Calculations on LaMnO4 [I41/amd] with DFT-HSE06 yield a calculated bandgap energy of 3.10 eV.

With DFT-HSE06, we obtain for HoKO$_{12}$P$_4$ [C2/c, no. 15] (remark: 4f levels left out) a calculated bandgap energy of 7.47 eV.

Calculations on Cu$_8$O$_7$ [Cm, no. 8] with DFT-HSE06 yield a calculated bandgap energy of 0.32 eV.

With DFT-r2SCAN, we obtain for Na2SnS2F2 [C2/m] a calculated bandgap energy of 2.20 eV.